First-principles data

## BaRuP (101) (No. 129), 7.4 Å slab
r2SCAN+SOC results
work function: 3.10 eV

## Sr3Mg4Y (No. 123), neutral Sr on the Y site, relative to the pure elements, supercell of 32 atoms
r2SCAN results
formation energy: 0.19 eV

## BaEu3H4Cl4 (No. 107)
HSE06 results
highest spin moment of any atom: 6.868 μB
mixing energy relative to EuHCl and BaHCl in the P4/nmm structure: 12.88 meV/atom

## Cu7In6 (R-3m), (10-11) surface, 8.9 Å film
PET-MAD-S 1.6 (machine-learned potential) results
γ_surf: 0.71 J m⁻²

## 2H-NbS2 (P63/mmc)
optB88-vdW results
mean density of states in a window of roughly ±0.4 eV centred on EF: 0.723 states/eV per atom

## LuVO3 perovskite (001), 5.1 Å slab
r2SCAN results
⟨dNN⟩: 1.971 Å
vertical distance between the film's topmost and bottommost nuclei: 4.138 Å
shortest nearest-neighbor distance: 1.854 Å

## Sc4Ni2ZnGa (10-10) (No. 166), 3.9 Å slab
PET-OMat-S (machine-learned potential) results
γ_surf: 1.29 J m⁻²

## Mg6AuGa, (100) surface slab, t_film ≈ 7 Å, surface ∥ parent {110}_tet, Cd replacing the outermost Mg
HLE17 results
mean density of states in a window of roughly ±0.2 eV centred on EF: 0.375 states/eV per atom